First-principles data

compound; space group; system; theory; result
alpha-PbO2-type germanium(IV) oxide; -; +0.75% biaxial strain parallel to (001); rigid-ion Morse (force field); "energy relative to the unstrained cell 1.436 meV/atom; mean in-plane stress, positive in tension 3.250 GPa"
MgS2; Pa-3, cubic; +1% biaxial strain parallel to (001); r2SCAN meta-GGA; "energy relative to the unstrained cell 1.525 meV/atom; mean in-plane stress, positive in tension 1.345 GPa"
c-boron monoarsenide; -; uniaxially strained by +3% along [001]; r2SCAN meta-GGA; "energy relative to the unstrained cell 10.11 meV/atom; uniaxial stress, positive in tension 7.933 GPa"
Cd2HfO4; C2/m, monoclinic; biaxially strained by +2.25% in the (001) plane, cell otherwise fixed; PET-MAD-S 1.6 (machine-learned potential); "energy relative to the unstrained cell 9.325 meV/atom; mean in-plane stress, positive in tension 4.698 GPa"
Sn2Si2Ge; R3m, rhombohedral; uniaxially strained by -2.4% along [0001]; PET-OMat-S (machine-learned potential); "energy relative to the unstrained cell 5.036 meV/atom; uniaxial stress, positive in tension -2.495 GPa"
MgBeCd4Se2Te4; C2, monoclinic; uniaxially strained by -1% along [010]; DFT (PBEsol); "energy relative to the unstrained cell 0.236 meV/atom; uniaxial stress, positive in tension -0.254 GPa"
Pb2Cd2S3Te; Pm, monoclinic; uniaxial [010] strain of +4.5%, laterally clamped; DFT (PBEsol); "energy relative to the unstrained cell 9.749 meV/atom; uniaxial stress, positive in tension 2.308 GPa"
GaAlS2Se; Cm; +2.4% uniaxial strain along [010], other dimensions held; DFT-LDA; "energy relative to the unstrained cell 3.699 meV/atom; uniaxial stress, positive in tension 2.437 GPa"